First-principles data

* Sn1 Ti1 Zn1 (P6₃/mmc, hexagonal): LDA (remark: doubtful) enthalpy of formation -0.16 eV/atom